formula, space group, functional, result
Sr2InUS6, "R3, #146", hybrid DFT (HSE06), calculated minimum direct band gap 2.40 eV
KTeI3, P1, r2SCAN+rVV10, mean atomic volume 43.3 Å³ per atom
Au2InAsSe4, "P1, #1", r2SCAN+rVV10, m*h (20° off [101]) 0.51 m0; m*h (9° off [11−1]) 1.0 m0; m*h (6° off [1−10]) 3.2 m0
Zr2TeSe3, "Cc, #9", r2SCAN+rVV10 shifted to the HSE06 gap, "refractive index nc at 589 nm 3.67; index of refraction along b at a wavelength of 589 nm 4.21; RI (589 nm, ⊥ bc plane) 3.55"
SrCaBiF2, "I4mm, #107", DFT (r2SCAN), DOS at EF 0.13 per eV per atom
bismuth tungstate (Bi2WO6), "C2/m, #12", DFT (r2SCAN), hole effective mass along b 1.1 m0; mh at 35° to the (001) plane normal 10 m0; hole effective mass at 35 degrees from the crystallographic a direction 21 m0
WMn4Al3, "P4/mmm, #123", DFT (r2SCAN), ε2 at 3 eV excluding the intraband (Drude) term 18; ε2 at 5 eV excluding the intraband (Drude) term 9.4
C13H10I2N2O, "C2/c, #15", r2SCAN+rVV10, first-neighbor distance r(H–N) 1.02 Å; first-neighbor distance r(C–H) 1.08 Å; first-neighbor distance r(C–O) 1.24 Å; nearest-neighbour spacing d(C–C) 1.39 Å; first-neighbor distance r(C–I) 2.10 Å